1. PtSSe, 2D sheet, two monolayers in the same orientation, selenium above sulfur: HSE (remark: doubtful) ionization energy 6.9 eV
2. InSe, 2D sheet, bilayer, 180° twist, Se on top of Se: PBE+D3(BJ) ionization energy 5.7 eV
3. MoS2, 2D sheet, double layer, 180° relative rotation, S facing a hollow of the other layer: r2SCAN+rVV10 ionization energy 5.6 eV
4. WS2, sheet: GGA-PBEsol ionization energy 5.7 eV
5. SnS2, sheet, two layers, parallel, S over a deeper S: r²SCAN ionization energy 7.0 eV
6. InS, 2D sheet, bilayer, 180° twist, S on top of S: PBE+D3(BJ) ionization energy 6.2 eV
7. MoSeTe, 2D sheet, two monolayers stacked with a 180° twist, tellurium above selenium: DFT-LDA (remark: doubtful) ionization energy 5.7 eV
8. GaSe, 2D sheet, bilayer, 180° twist, Se on top of Se: r2SCAN+D3(BJ) ionization energy 5.8 eV
9. WSe2, 2D sheet, double layer, 180° relative rotation, Se facing a hollow of the other layer: r²SCAN ionization energy 5.3 eV
10. Sc2SeTe2, sheet, two layers, parallel, Te over Se: PBE+D3(BJ) (remark: doubtful) ionization energy 5.3 eV
11. GaS, 2D sheet, 2L, parallel orientation, S eclipsing S: PBE+D3(BJ) ionization energy 6.1 eV